InAl2P2As in P3m1 / PBEsol / bulk modulus 75 GPa
tetragonal Pt₅AlP in P4/mmm, no. 123 / PET-OMAD-S (machine-learned potential) / bulk modulus 231 GPa
SrCa in P4/mmm / LDA / bulk modulus 16 GPa
rhombohedral MoSeTe in R3m, no. 160 / PBE+D3(BJ) / bulk modulus 54 GPa
trigonal AlBNP in P3m1, no. 156 / PBEsol / bulk modulus 171 GPa
AgAl in R-3m / PBEsol / bulk modulus 104 GPa
hawleyite (cadmium sulfide), under 4 GPa / PBEsol / bulk modulus 80 GPa; vs expt.: CdS (P63mc) at ambient pressure: bulk modulus 61.5 GPa
MgZn2SeTe2 in I-4m2 / PBEsol / bulk modulus 49 GPa